Computed values

Formula	System	Method	Remark	Result
amorphous In-Ga-Zn-O (In:Ga:Zn = 5:1:6)	Ga atom (with a share of the trapped electrons; neighbours O at 1.86, 1.92 and 2.08 Å; nearest metal Zn at 2.40 Å; 2.67 Å from the defect) at an O vacancy holding one H (charge -1; as H on metal; the missing O was bonded to 3 In and 1 Ga; nearest metals In at 2.2 Å, In at 2.6 Å, Ga at 2.7 Å, In at 2.8 Å and In at 3.3 Å)	LAK on r2SCAN geometries	such values missed their lab check; a learned potential made the glass; it may ionize in a larger cell; metals trap two of the electrons, and in HSE06 such forms are almost never as stable as charge +1	quadrupole coupling C_Q of ⁷¹Ga 25.1 MHz; field-gradient asymmetry η 0.22
pyridine adsorbed on bare zinc-blende ZnS(110)	molecular adsorption, coverage 0.82 nm⁻²	ωB97M-V//r2SCAN+rVV10	the same calculation in r2SCAN+rVV10 missed its lab check	adsorption energy (negative if bound) -1.32 eV
interstitial-type O defect near the boundary of non-crystalline SiO2 on non-crystalline InGaZnO4	3.7 Å inside a-InGaZnO4 from interface 1, coordinated by 1 O (q = +2) or by 2 Ga and 1 In (q = -2)	HISS	one site in one model; a metastable level in HSE06; includes a wider rearrangement of the stack; the defect moves or rebonds away from this site; its depth differs with its charge; the same calculation in HSE06 missed its lab check	transition level above valence band of amorphous InGaZnO4 (+1/0) 1.56 eV
gallium nitride	complex formed by a substitutional Sn impurity at the Ga site and F in an interstitial position, charge +1, spin 1/2, about C1 symmetry, nucleus: Ga with 4 N at 1.94 to 1.95 Å, 1.95 Å from the atom with the most spin	PBEsol on HSE06 geometries	the isotropic part lacks core polarization	isotropic ⁶⁹Ga hyperfine coupling a -67.0 MHz; axial ⁶⁹Ga hyperfine coupling b (A∥ = a + 2b) -1.54 MHz